DFT results

K3Mg2CdCl9 (P-3m1) by r2SCAN+SOC => VB spin splitting 0.00 meV, coefficient α of the SOC-induced valence-band spin splitting 0.00 eV Å, CB spin splitting 0.00 meV, conduction-band spin-splitting coefficient α 0.00 eV Å
Ag2Cr2O7 (silver dichromate) (No. 2) by r2SCAN+SOC => VB spin splitting 0.00 meV, coefficient α of the SOC-induced valence-band spin splitting 0.00 eV Å, CB spin splitting 0.00 meV, conduction-band spin-splitting coefficient α 0.00 eV Å
C4H6CdO6 (No. 2) by r2SCAN+SOC => VB spin splitting 0.00 meV, coefficient α of the SOC-induced valence-band spin splitting 0.00 eV Å, CB spin splitting 0.00 meV, conduction-band spin-splitting coefficient α 0.00 eV Å
Suzuki-type Li6MgCl8 (Fm-3m) by r2SCAN+SOC => VB spin splitting 0.00 meV, coefficient α of the SOC-induced valence-band spin splitting 0.00 eV Å, CB spin splitting 0.00 meV, conduction-band spin-splitting coefficient α 0.00 eV Å
CH4CsN3 (Pnma) by r2SCAN+SOC => VB spin splitting 0.00 meV, coefficient α of the SOC-induced valence-band spin splitting 0.00 eV Å, CB spin splitting 0.00 meV, conduction-band spin-splitting coefficient α 0.00 eV Å
Br2ClCsTl2 (No. 139) by r2SCAN+SOC => VB spin splitting 0.00 meV, coefficient α of the SOC-induced valence-band spin splitting 0.00 eV Å, CB spin splitting 0.00 meV, conduction-band spin-splitting coefficient α 0.00 eV Å
GeP7 (No. 14) by r2SCAN+SOC => VB spin splitting 0.00 meV, coefficient α of the SOC-induced valence-band spin splitting 0.00 eV Å, CB spin splitting 0.00 meV, conduction-band spin-splitting coefficient α 0.00 eV Å
K2O3Pt (No. 193) by r2SCAN+SOC => VB spin splitting 0.00 meV, coefficient α of the SOC-induced valence-band spin splitting 0.00 eV Å, CB spin splitting 0.00 meV, conduction-band spin-splitting coefficient α 0.00 eV Å
C2H8N10O2 (P21/c) by r2SCAN+SOC => VB spin splitting 0.00 meV, coefficient α of the SOC-induced valence-band spin splitting 0.00 eV Å, CB spin splitting 0.00 meV, conduction-band spin-splitting coefficient α 0.00 eV Å
As2Rb2SSe3 (No. 1) by r2SCAN+SOC => VB spin splitting 58 meV, CB spin splitting 5 meV, conduction-band spin-splitting coefficient α 0.06 eV Å
PtSSi (No. 29) by r2SCAN+SOC => VB spin splitting 42 meV, CB spin splitting 80 meV
AgC2Na (No. 123) by r2SCAN+SOC => VB spin splitting 0.00 meV, coefficient α of the SOC-induced valence-band spin splitting 0.00 eV Å, CB spin splitting 0.00 meV, conduction-band spin-splitting coefficient α 0.00 eV Å
GeS4Sn (No. 12) by r2SCAN+SOC => VB spin splitting 0.00 meV, coefficient α of the SOC-induced valence-band spin splitting 0.00 eV Å, CB spin splitting 0.00 meV, conduction-band spin-splitting coefficient α 0.00 eV Å
TlAlF4 (thallium tetrafluoroaluminate) (No. 123) by r2SCAN+SOC => VB spin splitting 0.00 meV, coefficient α of the SOC-induced valence-band spin splitting 0.00 eV Å, CB spin splitting 0.00 meV, conduction-band spin-splitting coefficient α 0.00 eV Å
Na3O6Te2Tl (No. 147) by r2SCAN+SOC => VB spin splitting 0.00 meV, coefficient α of the SOC-induced valence-band spin splitting 0.00 eV Å, CB spin splitting 0.00 meV, conduction-band spin-splitting coefficient α 0.00 eV Å
As2Mg4PRb (No. 123) by r2SCAN+SOC => VB spin splitting 0.00 meV, coefficient α of the SOC-induced valence-band spin splitting 0.00 eV Å, CB spin splitting 0.00 meV, conduction-band spin-splitting coefficient α 0.00 eV Å